Computed values

Task: estimate the r2SCAN on r2SCAN+rVV10 geometries result for an O atom (in C6H18N3O3Sn; bonded to O and C; accepting an H bond from O) of the adsorbed product of the step O-Sn(NMe2)3* + O3 → O-Sn(NMe2)2(NMeCH2-OOOH)* (earlier: Sn(NMe2)4 binds at O-H and loses NMe2 as HNMe2) on silanol-terminated SiO2 (α-cristobalite, (101) face) with 4.9 single ≡Si–OH sites per nm² (adsorbate coverage of 0.61 per nm²) (remark: the product may have lower forms).
Answer: Bader charge of O (ground state) -0.57 e

Task: estimate the DFT-r2SCAN result for an interstitial nitrogen atom neighboring substitutional silicon on the hafnium site in baddeleyite-type HfO2 (charge state +1).
Answer: Bader charge of O (one atom 1.8 Å from the defect's centre) -0.91 e, Bader charge of O (one atom 1.9 Å from the defect's centre) -0.88 e, Bader charge of O (one atom 2.0 Å from the defect's centre) -1.49 e, Bader charge of O (mean over 2 atoms 2.2 Å from the defect's centre) -1.52 e, Bader charge of O (one atom 2.6 Å from the defect's centre) -1.30 e and Bader charge of O (one atom 2.7 Å from the defect's centre) -1.29 e